Calculated properties

| compound | symmetry | method | alloy formation enthalpy from the Pmmm parent compounds WMoRuPt and TaMoRuPt [meV atom⁻¹] |
|---|---|---|---|
| TaWMo₂Ru₂Pt₂ | No. 65 | RPA@r²SCAN | -6.541 |